Computed values

[r2SCAN] Ba7Hf(BO3)6 [R-3]: electronic permittivity = 3.12, ionic permittivity = 9.05, refractive index = 1.77, birefringence = 0.012, reflectance below the gap = 0.077, electronic polarisability = 47.6 Å³ per formula unit